Simulation summary

amorphous HfO2 with 6.7 OH per nm², carrying the product of O-H* + RuCp2 → O-Ru(C5H5)* + CpH, reaction Ru(C5H5)* + H2 → RuH* + CpH, 1.19 nm² cell | HSE06-D3(BJ)//r²SCAN+rVV10 (remark: not checked against measurements; a structure isn't fully relaxed; one patch of a glass that a learned potential made; the reference surface relaxed to a lower form) | reaction energy (from the separated reactants to the separated products) 3.49 eV
splitting of surface-bound AlH<sub>2</sub>(acac) into AlH<sub>2</sub>* and acac* at Mo(110), acac: acetylacetonate | r²SCAN+rVV10//rev-vdW-DF2 (remark: this method puts whole depositions too far uphill) | reaction energy (each species adsorbed separately) 0.17 eV
α-cristobalite SiO<sub>2</sub>(101) with 4.9 Q3 silanols (single Si-OH) per nm², reaction O-H* + Zr(NEtMe)4 → O-Zr(NEtMe)3* + HNEtMe (first ligand exchange), cell cross-section 1.63 nm² parallel to the surface | RPBE//r²SCAN+rVV10 (remark: not checked against measurements) | reaction energy (from the separated reactants to the separated products, at the best site found) -0.71 eV
the reaction CH2CHCHCH2O* → CH2CHCHCH2* + O* on Rh(211) | rev-vdW-DF2 (remark: not checked against measurements) | reaction energy (each species adsorbed separately) -0.79 eV
the reaction SiH2I2* → SiH2I* + I* on Si-terminated MnP-type RhSi(011) (axes b < a < c) | RPBE//rev-vdW-DF2 (remark: not checked against measurements) | reaction energy (each species adsorbed separately) -1.39 eV
TiN (100), bare, reaction MoCl5 → MoCl4* + Cl* at a full inhibitor layer of butylphosphonic acid (bound by BuPO3H2 → PC4H10O3* + ½ H2; 5.6 per nm²), less one molecule per cell,, cell footprint 1.78 nm² | rev-vdW-DF2//r²SCAN+rVV10 (remark: not checked against measurements; a product has no bond to the surface, and might desorb) | reaction energy (from the separated reactants to the adsorbed products) -1.41 eV
Si(100)-(2×1), with one H on each dimer atom, etch step H(g) → H (on its neighbour Si), with none of the surface's bonds parted (the first reaction of H• near the Si-Si back bond of (*Si)2SiH2; once the site has reacted with 1 H2), 1.18 nm² cell | r²SCAN+rVV10 (remark: not checked against measurements) | reaction energy (from the separated reactants to the product) -0.81 eV
surface reaction CH<sub>2</sub>CHCHCHCHCHCC(ads) + O(ads) → CHCHCHCHCHCHCC(ads) + OH(ads) on Cu(111) | rev-vdW-DF2 (remark: not checked against measurements) | reaction energy (each species adsorbed separately) 0.05 eV
cyclo[CH<sub>2</sub>CH<sub>2</sub>CH<sub>2</sub>CH<sub>2</sub>CH<sub>2</sub>]* → cyclo[CH<sub>2</sub>CH<sub>2</sub>CH<sub>2</sub>CH<sub>2</sub>CH]* + H* on Ru(10-11) | RPBE//rev-vdW-DF2 (remark: not checked against measurements) | reaction energy (each species adsorbed separately) 0.08 eV
clean (110) facet of W, reaction SiMe2(C2H4CF3)(NMe2) → C7H15F3NSi* + H* (by C-H scission; SiMe2(C2H4CF3)(NMe2) = (dimethylamino)dimethyl(3,3,3-trifluoropropyl)silane), cell footprint 1.13 nm² | rev-vdW-DF2//r²SCAN+rVV10 (remark: not checked against measurements) | reaction energy (from the separated reactants to the adsorbed products, with the surface annealed) -2.12 eV
TaN(10-11) surface reaction CNH<sub>2</sub>* → CNH* + H* (ε phase, N-terminated slab) | optB88-vdW//rev-vdW-DF2 (remark: not checked against measurements) | reaction energy (each species adsorbed separately) -0.80 eV
*TiI₄ + *SiH₃ → *TiI₃ + *SiH₃I on the mixed Si/Ti-terminated Ti₅Si₃(0001) surface | r²SCAN+rVV10//rev-vdW-DF2 (remark: this method puts whole depositions too far uphill; run without spin, with rev-vdW-DF2's change with spin added; the program warned about an electronic state; an adsorbate has partly split) | reaction energy (each species adsorbed separately) -0.71 eV
HCO* → CH* + O* on the Al-terminated θ-CuAl<sub>2</sub>(001) surface | optB88-vdW//rev-vdW-DF2 (remark: not checked against measurements) | reaction energy (each species adsorbed separately) -2.05 eV
the reaction NO* → N* + O* on Al/Sc-terminated Al3Sc(111) | rev-vdW-DF2 (remark: not checked against measurements) | reaction energy (each species adsorbed separately) -3.55 eV
*SiClCH₃ → *CH₃ + *SiCl on the Si-terminated (101̄2) facet of TaSi₂ | RPBE//rev-vdW-DF2 (remark: not checked against measurements) | reaction energy (each species adsorbed separately) -0.14 eV
the reaction acac* + CH3OH* → Hacac* + CH3O* on Ir(111), Hacac: acetylacetone (enol), acac: acetylacetonate | RPBE//rev-vdW-DF2 (remark: not checked against measurements) | reaction energy (each species adsorbed separately) 0.51 eV